DFT results

We ran r²SCAN+U+V (U and V by linear response) on monoclinic MnF3 in P21/c, #14 (element: Mn) and found that its largest magnetic moment on any atom calculated with r2SCAN+U+V is 3.33 μ_B. We ran r²SCAN+U on KTiF4 in P4/mmm and found that its V/N is 16.8 Å³/atom. We ran LDA on rhombohedral Mn12LaB6 in R-3m, #166 and found that its V/N is 9.9 Å³/atom. We ran r²SCAN+U on monoclinic Mn2NaCl6 in C2/m, #12 and found that its density ρ is 2.67 g/cc and its decomposition energy (negative if stable) is 5 meV/atom. We ran r²SCAN+U+rVV10 on monoclinic TiPdCl6 in C2, #5 (treated as non-magnetic) and found that its ΔHf is -1.27 eV/atom. When tetragonal UKAsS in P4/nmm, #129 is calculated with r2SCAN, the net magnetic moment μ is 0.50 μB/atom. When hexagonal ThTl2F6 in P-62m, #189 is calculated with r²SCAN+rVV10, the net magnetic moment μ is 0.00 μB/atom. When Li2MgSnSe4 in Pc (gap: HSE06, wavelength: 589, thickness: 500) is calculated with r²SCAN+rVV10 with independent particles and HSE06's gap, at long wavelengths, the index of refraction n(λ → ∞) at the independent-particle level is 2.24 and the zero-frequency birefringence at the independent-particle level is 0.016. We ran r2SCAN on orthorhombic TcCdO3 in Pnma, #62 and found that its density ρ is 7.50 g/cc, its decomposition energy (negative if stable) is -14 meV/atom and its cohesive energy per atom is 4.69 eV/atom. We ran r²SCAN+rVV10 on ThAsSe in P4/nmm and found that its net magnetic moment μ is 0.00 μB/atom. We ran r2SCAN on monoclinic RuPr3I3 in P21/m, #11 (remark: 4f levels left out) and found that its calculated minimum direct band gap is 0.27 eV. When delafossite CuGaO2 in R-3m is calculated with r2SCAN, the density ρ is 6.30 g/cc, the decomposition energy (negative if stable) is -12 meV/atom and the cohesive energy per atom is 4.61 eV/atom. Measurements on it find a density of 6.034 g/cm³ (X-ray). When Be3SiB2 in I-42d is calculated with r²SCAN+rVV10, the ΔHf is -0.06 eV/atom. When tetragonal CuBa2TeO6 in I4/mmm, #139 is calculated with HSE06, the calculated minimum direct band gap is 3.09 eV. We ran r2SCAN on monoclinic PtO2 in C2/m, #12 and found that its net magnetic moment μ is 0.00 μB/atom. When cubic Li2S is calculated with r2SCAN, the ΔHf is -1.52 eV/atom. In experiments on Li2S (Fm-3m), the formation enthalpy is -446.6 kJ/mol (298 K). When α-WB in I41/amd is calculated with PBE, the ΔHf is -0.37 eV/atom. Measurements on WB (I41/amd) find a formation enthalpy of -17 kcal/mol (298 K). When NaLaNiRuO6 in P21 is calculated with r²SCAN+U, the largest atomic magnetic moment is 1.66 μ_B, the magnetic polarization J is 0.40 T, the absolute value of the spin polarization at EF is 100 % and the E(lowest non-FM order) − E(FM) is 5 meV per magnetic atom. We ran r2SCAN on rhombohedral Ti2LaNaO6 in R32, #155 and found that its density ρ is 5.10 g/cc and its cohesive energy per atom is 6.45 eV/atom. We ran r2SCAN on tetragonal Ir2Co3Mn3Zr2 in I-4, #82 and found that its largest atomic magnetic moment is 3.77 μ_B, its magnetic polarization J is 1.17 T, its absolute value of the spin polarization at EF is 39 % and its E(lowest non-FM order) − E(FM) is 52 meV per magnetic atom. When Cs2PdI2Br4 in I4/mmm is calculated with r²SCAN+rVV10, the ΔHf is -1.12 eV/atom. When rhombohedral SnZn2Sr2N4 in R-3m, #166 is calculated with HSE06, the calculated minimum direct band gap is 1.55 eV. When rhombohedral Li3Cs3As2 in R-3m, #166 is calculated with r2SCAN, the V/N is 34.2 Å³/atom. We ran r2SCAN on cubic Os4HfGd in F-43m, #216 and found that its rigidity modulus is 72 GPa and its Young modulus is 196 GPa. When cubic Mg3Gd in Pm-3m, #221 is calculated with PBE, the ΔHf is -0.08 eV/atom. When orthorhombic MnRbO2 in Cmcm, #63 is calculated with r²SCAN+rVV10, the rigidity modulus is 17.4 GPa and the Young modulus is 45.3 GPa. We ran r²SCAN+rVV10 on Ba2AsP5 in P1 and found that its ΔHf is -0.83 eV/atom. When MnCrSeS in Cm is calculated with r²SCAN+rVV10, the density ρ is 4.96 g/cc, the decomposition energy (negative if stable) is 55 meV/atom and the cohesive energy per atom is 4.12 eV/atom. When orthorhombic PdLi4N2 in Immm, #71 is calculated with r2SCAN, the bulk modulus B0 is 51 GPa. We ran r²SCAN+rVV10 on monoclinic VNaO3 in C2/c, #15 and found that its net magnetic moment μ is 0.00 μB/atom. When rhombohedral La3CaAs3 in R3c, #161 is calculated with r2SCAN, the density ρ is 5.83 g/cc, the decomposition energy (negative if stable) is 72 meV/atom, the cohesive energy per atom is 4.72 eV/atom and the electronic density of states at the Fermi level N(EF) is 0.75 per eV per atom. We ran PBE on hexagonal Zn3LaP3 in P63/mmc, #194 and found that its net magnetic moment μ is 0.00 μB/atom.